{"formula": "a-InGaZnO4 model prepared by cooling at 270 K/ps", "case": "Ga atom (neighbours O at 1.90, 1.92, 1.94, 1.97 and 2.02 Å; nearest metal Ga at 2.83 Å), pristine, quenched model 6", "xc": "HSE06 ΔSCF on r2SCAN geometries", "remark": "not checked against measurements; a learned potential made the glass", "core-level Ga 2p binding-energy shift (relative to its element's mean in the defect-free film) [eV]": 0.15}